Calculated properties

Crystal; Symmetry; System; Functional; Elastic strain energy [meV atom⁻¹]; Average in-plane stress (tensile positive) [GPa]
Ga3NO3; P63/m, #176; (0001)-plane biaxial strain: -0.5%; PET-OMAD-S (machine-learned potential); 0.554; -1.333